Simulation summary

crystal, symmetry, case, functional, remark, result
1T-TiSe₂, -, -0.75% uniaxial strain parallel to [11̄00], vdW-DF3-opt1, -, D(E) averaged from about 0.2 eV below to about 0.2 eV above EF 0.309 states/eV per atom; mean magnitude of the group velocity on the Fermi surface 3.540 10⁵ m/s
CoAl₆Ge₂, P6̄, -4.5% uniaxial strain parallel to [112̄0], M06-SX, -, D(E) averaged from about 0.2 eV below to about 0.2 eV above EF 0.240 states/eV per atom
InBAs₂, R3m, -, r2SCAN, -, D(E) averaged from about 0.2 eV below to about 0.2 eV above EF 0.052 states/eV per atom
Hf₃ZrBi₂As₂, P3m1, -, PBEsol, -, D(E) averaged from about 0.2 eV below to about 0.2 eV above EF 0.243 states/eV per atom; polycrystalline shear modulus in the Voigt-Reuss-Hill approximation 58.08 GPa; aggregate Young's modulus Y (VRH) 148.8 GPa; elastic stiffness coefficient c11 158.4 GPa; elastic stiffness coefficient c12 81.61 GPa; elastic stiffness coefficient c13 92.11 GPa
Zr₅MnRh₄, P4/mmm, -, r2SCAN, doubtful, D(E) averaged from about 0.2 eV below to about 0.2 eV above EF 0.727 states/eV per atom
WTe₃, Cmcm, +1.8% shear deformation between [001] and [100], r2SCAN, -, D(E) averaged from about 0.2 eV below to about 0.2 eV above EF 0.365 states/eV per atom
Sc₄IrAu₂Zn, R3̄m, at the lattice parameters of Sc₄IrCu₂Zn, PBEsol, -, D(E) averaged from about 0.2 eV below to about 0.2 eV above EF 0.738 states/eV per atom
Sc₂Pd₃Ag, P4mm, -, LDA, -, D(E) averaged from about 0.2 eV below to about 0.2 eV above EF 0.609 states/eV per atom
CsCl-type CoSi, Pm-3m, +1% uniaxial strain along [111], PBEsol, -, D(E) averaged from about 0.2 eV below to about 0.2 eV above EF 0.901 states/eV per atom; mean magnitude of the group velocity on the Fermi surface 2.450 10⁵ m/s; spin polarization near the Fermi level -54.49 %; max. atomic spin moment ms 0.475 Bohr magnetons; strain energy per atom 0.654 meV atom⁻¹; uniaxial tensile stress (negative in compression) 2.035 GPa
Zr5Al2C3, R-3m, -, PBEsol, -, D(E) averaged from about 0.2 eV below to about 0.2 eV above EF 0.302 states/eV per atom
Fe₄Ir₂GaSn, P4̄m2, -, HSE06, -, D(E) averaged from about 0.2 eV below to about 0.2 eV above EF 0.249 states/eV per atom; spin polarization near the Fermi level 25.27 %; max. atomic spin moment ms 3.473 Bohr magnetons
WCo₄Ir₄, Cm, -, PBEsol, -, D(E) averaged from about 0.2 eV below to about 0.2 eV above EF 1.187 states/eV per atom; spin polarization near the Fermi level -11.26 %; max. atomic spin moment ms 0.819 Bohr magnetons